interstitial O in amorphous InGaZnO4 of low density (5.24 g/cm³), at a site where it rests at charge 0 as a peroxide ion, with O bonded to Ga at 1.91 Å, Ga at 1.95 Å, and O bonded to In at 2.17 Å / DD-PBE0 (remark: a learned potential made the glass; not checked against measurements, and a related check on crystals missed; a single hole may be bound too weakly; one site in one model; a lower form of another sort isn't counted) / effective correlation energy U: -0.66 eV
an O vacancy near the interface of SiO2 on the polar faces of 4H-SiC, 3.1 Å into the amorphous SiO2 from interface 1, the Si face, (0001), of 4H-SiC against SiO2, at a site bonded to 2 Si / TASK (remark: one site in one model; the same calculation in HSE06 missed its lab check) / spacing of the (q/q−1) and (q+1/q) charge transition levels, U_eff = ε(q/q−1) − ε(q+1/q), at q = +1: -1.31 eV
interstitial O in amorphous In-Ga-Zn oxide (In:Ga:Zn = 10:1:1), at a site where it rests at charge 0 as a peroxide ion, with O bonded to Ga at 1.86 Å, In at 2.40 Å, and O bonded to Zn at 2.19 Å, In at 2.20 Å, In at 2.22 Å / HSE06 (relaxed in HSE06) (remark: a learned potential made the glass; not checked against measurements, and a related check on crystals missed; one site in one model) / effective correlation energy U: 0.30 eV